Calculated properties

- reduced-density amorphous InGaZnO4 (ρ = 5.24 g cm⁻³), O atom (of a hydroxyl; neighbours Ga at 1.88 Å (which has 4 O), Zn at 2.17 Å (4 O); H at 0.972 Å; 0.97 Å from the defect) at interstitial H (charge +1; as a hydroxyl; nearest metals Ga at 2.4 Å, Zn at 2.7 Å, Zn at 2.9 Å, Zn at 2.9 Å and Ga at 3.1 Å), convolved with a 1 eV broadening function, energies calibrated on the observed peak of ZnO: r2SCAN with a full core hole (remark: not checked against measurements; a learned potential made the glass) O K-edge XAS cross section at the maximum of the sole peak 1.61 Mb